Simulation summary

tantalum disulfide (R-3m, rhombohedral), sulfur-site bromine (site 2 of 2), 1 in 16; r²SCAN; near-Fermi-level density of states (DOS, window half-width ≈ 0.4 eV): 0.458 states/eV per atom
La6CN2O3 (C2/m, monoclinic); HISS; near-Fermi-level density of states (DOS, window half-width ≈ 0.4 eV): 0.192 states/eV per atom
Pt5Pd7 (Cm, monoclinic), neutral platinum-site vacancy (site 2 of 5), 36-atom cell; PBEsol; near-Fermi-level density of states (DOS, window half-width ≈ 0.4 eV): 1.561 states/eV per atom
vanadium disilicide (I4/mmm, tetragonal), silicon-site lead, 1 in 18; r²SCAN+SOC; near-Fermi-level density of states (DOS, window half-width ≈ 0.4 eV): 0.420 states/eV per atom